Crystal  Symmetry  Method  Refractive index for 589 nm light polarised parallel to the a-axis  b-axis refractive index at 589 nm  Refractive index n<sub>c</sub> at 589 nm
GaSeCl  Pmn2<sub>1</sub>, orthorhombic  r2SCAN+rVV10 shifted to the HSE06 gap  2.33  2.20  2.27